Computed values

Q: What does GGA-PBEsol give for NiGe2 [Cmce] (+2% biaxial strain in the (010) plane, other dimensions held)?
A: The density of states within about 0.4 eV of the Fermi level is 0.385 states/eV per atom and the mean in-plane stress, positive in tension is 5.473 GPa.